Computed values

HSE gives C on O's site next to Ga on Si's site in alpha-quartz SiO2 (P3221) (in its lowest form at each charge) (remark: the supercell may bias an open shell's anisotropy; not checked against measurements) a minimum principal component of the elastic dipole tensor, charge state -1, Fermi level at the valence band maximum (positive for expansion) of 0.7 eV, a middle eigenvalue of the elastic dipole tensor, charge state -1, EF at the valence band maximum (positive for lattice expansion) of 3.5 eV and a largest principal value of the elastic dipole tensor in charge state -1 with the Fermi level at the VBM (positive for lattice expansion) of 9.2 eV.

DD-r2SCAN gives the Si_Al–Ga_Al pair in theta-Al2O3 (lowest-energy structure taken separately for each charge) (remark: not checked against measurements) a minimum principal component of the elastic dipole tensor, charge state +1, Fermi level at the valence band maximum (positive for expansion) of -1.6 eV, a middle eigenvalue of the elastic dipole tensor, charge state +1, EF at the valence band maximum (positive for lattice expansion) of 0.9 eV and a largest principal value of the elastic dipole tensor in charge state +1 with the Fermi level at the VBM (positive for lattice expansion) of 2.3 eV.